Computed values

| compound | space group | system | theory | remark | ΔHf [eV/atom] | experiment |
|---|---|---|---|---|---|---|
| LiTaTeO6 | Imma | - | r2SCAN+D3(BJ)-ATM | - | -2.01 | - |
| ordered Si0.5Sn0.5 | R3m | - | GGA-PBEsol | doubtful: it includes the strain energy of another functional's geometry | 0.17 | - |
| silver lutetium germanide AgLu2Ge2 | P4/mbm | - | GGA-PBE | - | -0.64 | - |
| InGaTe2 | P63mc | - | r2SCAN+rVV10 | doubtful: it includes the strain energy of another functional's geometry | -0.40 | - |
| holmium cobalt boride Ho4Co13B4 | Cmmm | - | GGA-PBE | - | -0.15 | - |
| YSc4InN6 | Cm | - | LDA | doubtful: it includes the strain energy of another functional's geometry | -1.82 | - |
| Hf3CN2 | C2/m | C2/m order with 50% unlike pairs | SevenNet-0 (machine-learned potential) | - | -1.58 | - |
| tantalum titanium silicide TaTi3Si4 | Pmmm | - | GGA-PBEsol | doubtful: it includes the strain energy of another functional's geometry | -0.54 | - |
| rock-salt ZrN | Fm-3m | - | PBE+SOC | doubtful: it includes the strain energy of another functional's geometry | -1.75 | formation enthalpy -355.6 kJ/mol, or -1.843 eV/atom |
| monoclinic Fe3Se4 | - | FM spin arrangement | GGA-PBEsol | doubtful: it includes the strain energy of another functional's geometry | -0.29 | Fe3Se4 (C2/m): formation enthalpy -212.2 kJ/mol |
| ordered LiTa0.5Nb0.5S3 | R3 | - | MACE-MPA-0 (machine-learned potential) | - | -0.91 | - |
| Y3Al2GaO9 | P-3m1 | - | GGA-PBE | - | -2.94 | - |
| ordered Hf0.5Zr0.5Si0.5Ge0.5O4 | Imm2 | - | GGA-PBEsol | - | -2.81 | - |
| FeAs | Fm-3m | - | AM05 | not the ground state; doubtful: it includes the strain energy of another functional's geometry | 0.31 | FeAs (westerveldite, Pnma): formation enthalpy -43.51 kJ/mol (298.15 K) |
| NiCoAl5 | R3m | - | PET-OMat-S (machine-learned potential) | - | -0.20 | - |
| EuNi4P2 | P42/mnm | - | PBE+U | - | -0.63 | - |
| zinc indium sulfide Zn3In2S6 | P3m1 | - | SevenNet-l3i5+D3(BJ) (machine-learned potential) | - | -0.72 | - |
| Pb-Bi compound PbBi | R-3m | - | GGA-PBE | - | 0.05 | - |
| barium lead phosphide BaPbP | P-6m2 | - | GGA-PBE | - | -0.54 | - |
| Ge3C | P-4m2 | - | revPBE | - | 0.58 | - |
| silver tantalum oxide AgTa3O8 | Pmmn | - | SevenNet-l3i5 (machine-learned potential) | - | -2.47 | - |
| Ti3MoAl8 | Imm2 | - | GGA-PBE | doubtful: it includes the strain energy of another functional's geometry | -0.37 | - |
| In2Ga3As3Bi2 | R3m | - | MS2 | doubtful: it includes the strain energy of another functional's geometry | -0.05 | - |
| ordered Sn0.5Ge0.5 | P2/c | - | LDA | - | 0.11 | - |
| barium nickel tin telluride BaNiSnTe4 | I-4 | - | GGA-PBE | - | -0.51 | - |
| Mg2Pb3S4Se | Imm2 | - | r2SCAN+rVV10 | doubtful: it includes the strain energy of another functional's geometry | -1.02 | - |
| nickel arsenide NiAs | Cmc21 | - | vdW-DF2 | doubtful | -0.04 | NiAs (hexagonal, P63/mmc): formation enthalpy -72 kJ/mol (298 K) |
| calcium indium arsenide CaInAs | P3m1 | - | GGA-PBE | - | -0.68 | - |
| AlBNAs | P-6m2 | - | PET-OMat-S+D3(BJ) (machine-learned potential) | - | -0.17 | - |
| Fe-Co-Pt-Ni compound FeCoPt3Ni3 | P-4m2 | - | SevenNet-l3i5 (machine-learned potential) | - | -0.11 | - |
| ordered CdS0.25Se0.5Te0.25 | P3m1 | P3m1 site ordering, fraction of unlike pairs = 10% | GGA-PBEsol | - | -0.51 | - |
| ordered Si2.5Ge0.5Sb4 | Pm | - | PET-OMat-S (machine-learned potential) | - | 0.36 | - |